RPBE ΔSCF on r²SCAN+rVV10 geometries gives a surface W atom (bonded to 10 W, and to S of the adsorbate; 0.1 Å above the adsorbate-free surface's top heavy atom; one of 2 alike) beside the adsorbed product of the step EtSH → SEt* + H* (EtSH dissociates at a bond to H) on adsorbate-free W(110) (adsorbate coverage of 0.88 per nm²) (remark: its lab check passed, but had no case like this; the product may have lower forms) a core-level W 4f7/2 binding energy (from the Fermi level, calibrated to one measured line) of 31.18 eV and a core-level W 4f7/2 binding-energy shift (relative to the substrate's own line) of -0.21 eV.

LAK ΔSCF on r²SCAN geometries gives a W atom (bonded to 2 O at 2.21 to 2.23 Å, 7 W at 2.74 to 3.35 Å and 1 Hf at 3.61 Å; in the electrode's outer plane) in a stack of monoclinic HfO2(010) between W(110) electrodes (remark: atoms' shifts narrowly missed their lab check; one small model of the interface) a core-level W 4f7/2 binding energy (from the Fermi level, calibrated to one measured line) of 31.59 eV and a core-level W 4f binding-energy shift (relative to the mean line inside the electrode) of 0.52 eV.